HISS run on an O vacancy holding one H in amorphous In-Al-Zn oxide (In:Al:Zn = 3:1:2), Fermi level at the conduction band minimum, against ½O2 and ½H2 (remark: a learned potential made the glass; not checked against measurements; some of its traps are shallow in r2SCAN, and may ionise in a larger cell; at some sites another trap is over 1 eV lower) finished: formation energy standard deviation among defect sites, charge -1 = 0.74 eV
DD-PBE0 run on O vacancy with one H inside, in amorphous InMgO (cation ratio In:Mg = 5:1), E_F = E_CBM, μ referenced to ½O2 and ½H2 (remark: a learned potential made the glass; not checked against measurements) finished: formation energy standard deviation among defect sites, charge +1 = 0.33 eV